Computed values

[r²SCAN+rVV10] S2 Ta3 (space group I4/mmm, no. 139): closest Ta–S contact distance = 2.56 Å
[r²SCAN+rVV10] Ge1 I6 Na2 Sr1 (space group R3, no. 146): convex hull distance ΔE_hull = 48 meV atom⁻¹, cohesive energy = 2.92 eV/atom, calculated density = 4.19 g/cm³, formation energy with SOC = -1.201 eV/atom
[r2SCAN meta-GGA] Ag5 Ga2 Zn5 (space group C2/m, no. 12): unscreened plasma energy of the conduction electrons = 7.20 eV, minimum unscreened ħω_p over polarizations = 6.30 eV, position of the lowest plasmon resonance = 10.38 eV, −ε1/ε2 at 633 nm = 1.3, solar-weighted absorptance of an optically thick sample = 19 %, daylight transmission at 10 nm thickness = 19 %
[r²SCAN+U shifted to the HSE06 gap] RaV2O5 (space group Pmmn): direct absorption edge (α = 1 μm⁻¹) = 3.49 eV, theoretical energy difference ΔE (absorption onset minus band gap) = 0.12 eV, direct absorption edge (α = 10 μm⁻¹) = 4.10 eV, α_dir(589 nm) = 0.00 per μm, photovoltaic efficiency limit of a 0.5 μm film from direct optical transitions = 1.3 %
[r2SCAN meta-GGA] Ru3 Sc2 Sn1 (space group P-3m1, no. 164): B0 = 173 GPa
[r2SCAN meta-GGA] K3NaRu2O8 (space group C2/c): closest Ru–O contact distance = 1.75 Å, closest Na–O contact distance = 2.35 Å, closest K–O contact distance = 2.60 Å
[r²SCAN+U] Ba2UF8 (space group I4/mmm): theoretical min. direct gap = 1.94 eV, theoretical electronic band gap Eg with SOC included = 1.74 eV
[r2SCAN meta-GGA] Sr2YIrO6 (space group Fm-3m), 193Ir Mössbauer spectrum: δIS (Ir, rel. to Ir metal) = 0.16 mm/s, Mössbauer quadrupole splitting of iridium = 0.00 mm/s
[r2SCAN meta-GGA] In1 Rh1 Ti2 (space group P4/mmm, no. 123): unscreened plasma frequency = 3.14 eV, rms band velocity at the Fermi level = 2.51 ×10⁵ m/s, product of resistivity and mean free path = 13.9 ×10⁻¹⁶ Ω m², minimum unscreened plasma frequency = 2.58 eV, highest plasma frequency ωp in any direction = 3.39 eV, product of bulk resistivity and mean free path (ρ0λ) along the optimal axis = 11.6 ×10⁻¹⁶ Ω m²
[r²SCAN+SOC] LiBaLaS3 (space group Pnma): magnitude of the valence-band spin splitting = 0.00 meV, coefficient α of the SOC-induced valence-band spin splitting = 0.00 eV Å, conduction-band spin splitting = 0.00 meV, coefficient α of the linear-in-k spin splitting in the conduction band = 0.00 eV Å
[r2SCAN meta-GGA] Ag3 Ti1 Zn4 (space group P4/mmm, no. 123): mean Ti Bader volume = 12.3 Å³, mean Ag Bader volume = 17.6 Å³, mean Zn Bader volume = 14.8 Å³
[r2SCAN meta-GGA] As4 Cu2 Fe2 Sr3 (space group P2/c, no. 13): average Bader charge of Sr = 1.41 e, average Bader charge of Fe = 0.60 e, average Bader charge of Cu = -0.14 e, average Bader charge of As = -1.29 e
[r2SCAN meta-GGA] Co3Pt (space group C2/m): C_abs/V of a small sphere in water (400–700 nm) = 13 μm²/μm³, C_abs/V of a small sphere in water (700–1350 nm) = 3.4 μm²/μm³
[r2SCAN meta-GGA] La2Pd6SiB (space group R-3m): mean La Bader volume = 20.9 Å³, mean Pd Bader volume = 19.5 Å³, mean Si Bader volume = 15.4 Å³, mean B Bader volume = 6.5 Å³
[r2SCAN meta-GGA] Rb4NaPu3O8 (space group R-3m): formation energy from the elements = -2.56 eV/atom
[r²SCAN shifted to the HSE06 gap] As1 F6 K3 (space group P21/c, no. 14): long-wavelength index of refraction = 1.53, optical dielectric constant = 2.33, index of refraction at 589 nm = 1.55, optical anisotropy Δn in the long-wavelength limit = 0.005, optical birefringence at 589 nm = 0.006, constringence = 39